* 4H-SiC, gallium-on-carbon substitution (Ga_C), 4H structure, defect on C_h with net charge +2 and 3 unpaired electrons: r2SCAN distance from Ga to Si (the 3 nearest Si) 2.24 Å, stretching force constant between Ga and Si (the 3 nearest Si) 11.2 eV/Å², distance from Ga to Si (the 4th nearest Si) 2.25 Å, stretching force constant between Ga and Si (the 4th nearest Si) 10.4 eV/Å²